Simulation summary

At the HSE06 level, monoclinic NaAgBi₂W₄O₁₆ (Cm) shows a mixing energy relative to AgBiW₂O₈ and NaBiW₂O₈ in the C2/m structure of 0.136 meV/atom.